First-principles data

4H-SiC [P63mc], Bi on Si's site, 4H polytype, hexagonal (h) Si site, charge +1, no free-carrier scattering, 1e20 defects/cm³ | PBEsol (partly with r2SCAN force constants) + T-matrix and Boltzmann transport (remark: the same calculation in r2SCAN missed its lab check on dopants that give free carriers; from a small supercell, whose images affect the defect strongly) | average phonon-defect scattering rate at 2 THz due to the mass difference only: 6.3 ns⁻¹ | average phonon-defect scattering rate at 3 THz due to the mass difference only: 110 ns⁻¹ | average phonon-defect scattering rate at 4 THz due to the mass difference only: 800 ns⁻¹ | average phonon-defect scattering rate at 6 THz due to the mass difference only: 100 ns⁻¹ | average phonon-defect scattering rate at 8 THz due to the mass difference only: 59 ns⁻¹ | average phonon-defect scattering rate at 12 THz due to the mass difference only: 68 ns⁻¹